Computed values

When ErAgSn (P63mc) is calculated with r2SCAN, the electric field gradient V<sub>zz</sub> at Ag is 0.98 ×10²¹ V/m², the EFG asymmetry parameter η at the Ag site is 0.00, the electric field gradient V<sub>zz</sub> at Sn is 5.72 ×10²¹ V/m² and the EFG asymmetry parameter η at the Sn site is 0.00.

We ran r2SCAN on ScAgGa<sub>6</sub> (No. 65) and found that its ε<sub>2</sub>^inter(3 eV) is 15 and its ε<sub>2</sub>^inter(5 eV) is 4.8.

We ran r2SCAN on Ca2Sn3O8 (C2/m) and found that its B/G is 2.37, its longitudinal sound velocity is 6.05 km/s, its speed of sound (transverse waves) is 3.14 km/s, its average acoustic velocity is 3.52 km/s, its Debye temperature (Θ<sub>D</sub>) is 436 K and its amorphous limit of the lattice thermal conductivity is 1.2 W m-1 K-1.

When YZr<sub>3</sub> (No. 59) is calculated with r2SCAN, the resistivity–mean free path product along the worst axis is 29.6 ×10⁻¹⁶ Ω m².